{"compound": "monoclinic hafnium(IV) oxide", "space_group": "P21/c, monoclinic", "system": "La-C pair (La_{Hf}–C_{O}), O sublattice position coordinated by 3 Hf atoms, mean separation 2.08 Å, total spin magnetization 0 μB (charge state +3), 1 μB (charge state +2)", "method": "HSE", "remark": "it has rearranged away from the named sites; such energies were too low in their lab check", "vertical emission energy if radiative (electron capture at charge +3) [eV]": 1.37, "vertical photoionization energy (electron release from charge +2) [eV]": 4.19}
{"compound": "Mo(110) with 0.5 ML O in threefold hollows, (2×1)", "system": "band of the rock of NH2 bonded to Mo and N (mixed with the twist of NH2 bonded to Mo and N; bend of NH bonded to two Mo and N; one mode per cell) at the reacting site after the step N2H4 → NHNH2* + H* (N2H4 dissociates at a bond to H), cell area 1.1 nm²", "method": "r²SCAN+rVV10", "remark": "the product may have lower forms", "share of the named motion in the band [%]": 58}
{"compound": "β-gallium sesquioxide", "space_group": "C2/m, monoclinic", "system": "Sr atom occupying a Ga lattice site, Ga sublattice position coordinated by 6 O atoms, mean separation 2.00 Å, total spin magnetization 1 μB (charge state 0), 0 μB (charge state -1)", "method": "HSE", "remark": "the same atoms are lower as another defect; the host also self-traps holes; such energies were too low in their lab check", "vertical photoionization energy (hole release from charge 0) [eV]": 2.30}
{"compound": "La on Hf's site in a stack of monoclinic HfO2(010) between Mo(110) electrodes", "system": "N = 9.4×10¹³ cm⁻², m-HfO2 site coordinated to 7 O, 8.0 Å from the electrode's outermost plane at interface 1", "method": "HSE", "remark": "one site in one model; a hybrid's energy for a metal is a doubtful reference; not checked against measurements", "formation energy at the electrode's Fermi level (against double hcp La and hcp Hf) [eV]": 0.90}
{"compound": "Ge(100)-(2×1), with one Cl on each dimer atom", "system": "surface Ge atom (bonded to 2 Ge, and to 2 O of the adsorbate; 3.6 Å below the adsorbate-free surface's top heavy atom) beside reacted RuO4 (inserted into a surface bond), coverage 0.78 per nm²", "method": "HSE06 ΔSCF on r²SCAN+rVV10 geometries", "remark": "its lab check passed, but had no case like this; a 3p hole stands in for the 3d one; other products may be lower", "core-level Ge 3d5/2 binding energy (from the vacuum level of the adsorbate-free surface, calibrated to one measured line) [eV]": 36.40, "core-level Ge 3d5/2 binding-energy shift (relative to the substrate's own line) [eV]": 1.04}
{"compound": "O vacancy carrying 2 added H near the interface of an Al2O3 layer on Ga-terminated GaAs(001)", "system": "0.1 Å into the amorphous Al2O3 from interface 1, the upper cation-terminated (001) face of GaAs against Al2O3", "method": "HISS", "remark": "one site in one model; includes a wider rearrangement of the stack; not checked against measurements", "binding energy (positive if bound) relative to 2 free H atoms (charge +1 before and after) [eV]": 3.50, "binding energy (positive if bound) relative to 2 free H atoms (charge 0 before and after) [eV]": 4.54, "binding energy (positive if bound) relative to 2 free H atoms (charge -2 before and after) [eV]": 5.69, "binding energy (positive if bound) relative to 2 free H atoms (Fermi level at the CBM of GaAs) [eV]": 4.72}
{"compound": "monoclinic ZrO2", "space_group": "P21/c", "system": "Sc on Zr's site next to interstitial H, charge -1, spin 1/2, about C1 symmetry, nucleus: O with 4 Zr at 2.14 to 2.29 Å, 2.21 Å from the atom with the most spin", "method": "r²SCAN on HSE06 geometries", "remark": "this charge is never the stable one", "quadrupole coupling eQVzz/h of ¹⁷O [MHz]": -0.48, "net spin on the atom (in its Voronoi cell) [electrons]": 0.060}
{"compound": "amorphous In-Ga-Zn oxide (In:Ga:Zn = 2:1:3)", "system": "O atom (bonded to 2 In, 1 Ga and 1 Zn; 2.76 Å from the defect) at an O vacancy (charge 0; the missing O was bonded to 2 In and 2 Zn; nearest metals In at 1.6 Å, Zn at 1.8 Å, In at 2.3 Å, Zn at 2.5 Å and Zn at 3.4 Å)", "method": "r²SCAN", "remark": "not checked against measurements; a learned potential made the glass; with the core hole its sign may differ", "initial-state O 1s binding-energy shift (relative to its element's mean in the defect-free film) [eV]": 0.17, "initial-state O 1s binding-energy shift (relative to the same atom without the defect) [eV]": 0.18}
{"compound": "Ge dangling bond (backed by three O) with As in place of the Ge near the interface of GeO2 on Ge(001)", "system": "3.6 angstroms inside the GeO2 (amorphous) from interface 2", "method": "HISS", "remark": "one site in one model; shallow levels aren't counted", "stable charge across the gap of Ge [e]": 0.00}
{"compound": "P-4m2 phase of InAlP2 in which magnesium substitutes for 12.5% of the indium atoms (1.4×10²¹ dopants per cm³)", "system": "ordered-alloy model without spin-orbit coupling, periodic arrangement of neutral dopant atoms, undoped bulk r2SCAN cell dimensions", "method": "TASK on r²SCAN geometries", "remark": "not checked against measurements", "Fermi level below the valence band edge (undoped host with as many holes in rigid bands) [eV]": 0.307, "density of states at the Fermi level (undoped host with as many holes in rigid bands) [per eV per cm³]": 9e+21}
{"compound": "ZnInGaO4", "space_group": "R3m", "system": "interstitial As, ordered model, charge +3, no free-carrier scattering, 1e20 defects/cm³, averaged over directions", "method": "r²SCAN + T-matrix and Boltzmann transport", "remark": "this method missed its lab check on dopants that give free carriers; the defect's scattering is probably a little low; the real, disordered material conducts heat much less well; rough, as an atom is too loosely held to be harmonic", "lattice thermal conductivity at 300 K (with only the defect's force-constant change, as if it had no mass) [W/(m K)]": 12.1}
{"compound": "single gold atom on the (111) face of rhodium", "method": "transition-state theory on r²SCAN+rVV10 with PBEsol's prefactor", "remark": "this method missed its lab check on barriers; the slab's magnetism may be an artefact; only a scale, as the barrier is under 3 kT", "rate per path of hopping in the easiest direction (250 °C) [s⁻¹]": 6.4e+10, "rate per path of hopping in the easiest direction (400 °C) [s⁻¹]": 1.2e+11}
{"compound": "amorphous oxide with a metal composition of In:Ga:Zn = 2:3:1", "system": "O atom (bonded to 3 Ga; 3.10 Å from the defect) at an O vacancy holding two H (charge +2; as one H on metal and a hydroxyl; the missing O was bonded to 1 In and 2 Ga; nearest metals Ga at 1.8 Å, In at 2.2 Å, Ga at 2.5 Å, Ga at 3.4 Å and Ga at 3.8 Å)", "method": "HSE06 on r²SCAN geometries", "remark": "such values missed their lab check; a learned potential made the glass", "quadrupole coupling C_Q of ¹⁷O [MHz]": 5.56}
{"compound": "OH-terminated α-cristobalite SiO2(101) bearing 4.9 single Si–OH groups per square nanometer", "system": "O atom (in CH5O3Si; bonded to O and Si) of the adsorbed product of the step O-SiH2Me* + O3 → O-SiHMe(OOOH)* (earlier: SiH3Me binds at O-H and loses H as H2), surface coverage 0.61 nm⁻²", "method": "r²SCAN on r²SCAN+rVV10 geometries", "remark": "the product may have lower forms", "Bader charge of O (ground state) [e]": -0.81, "Bader charge of O (with the core hole, counting its charge) [e]": -0.45, "adsorbate's gain of Bader electrons with the core hole (which overstates the charge transfer)": 0.10}
{"compound": "magnesium monoxide (MgO)", "system": "Hg atom occupying a Mg lattice site, charge -1, spin 1/2, about Oh symmetry, nucleus: O with 6 Mg at 2.08 to 2.13 Å, 4.74 Å from the atom with the most spin, mean of 24 alike", "method": "HSE", "isotropic ¹⁷O hyperfine coupling a [MHz]": -4.39, "axial ¹⁷O hyperfine coupling b (A∥ = a + 2b) [MHz]": -0.20, "quadrupole coupling eQVzz/h of ¹⁷O [MHz]": 0.50, "field-gradient asymmetry η": 0.28, "net spin on the atom (in its Voronoi cell) [electrons]": 0.001}
{"compound": "diffusion of the Cu vacancy along the coincidence interface of Al-terminated θ-CuAl2(001) with two sheets of graphene", "system": "matched at 3:20 surface cells, rotated by 15°, graphene strained by 3.5% and -0.4%", "method": "RPBE+D4", "remark": "the same calculation in r2SCAN missed its lab check; an idealized interface; its electronic state is unsure; its dispersion energy is unsure", "migration barrier (along [010]) [eV]": 0.67, "migration barrier (along [-100]) [eV]": 0.67, "migration barrier in the easiest direction minus the bulk's [eV]": -0.02, "migration barrier in the easiest direction minus the bulk's, plus the segregation energy [eV]": -0.12}